Simulation summary

HoCo2Ga3 (space group Cmcm) was studied in r2SCAN, where its shear modulus equals 54 GPa and its Young's modulus equals 139 GPa.
Within HSE06, monoclinic AuGeAs (space group C2, no. 5) is found to have a calculated band gap of 0.46 eV.